Simulation summary

According to r²SCAN+D4, Li2HgCdBi2 (P21/m) has a ΔEf of -0.27 eV/atom.

According to r2SCAN meta-GGA, Ta12O11 (I4/mmm) has an average volume per atom of 12.8 A^3/atom.

At the r2SCAN meta-GGA level, Ti5VCrBi (R3m) shows a ΔEf of 0.00 eV/atom.

According to r²SCAN+rVV10, SiAs2S5 (P-1) has an average volume per atom of 24.0 A^3/atom.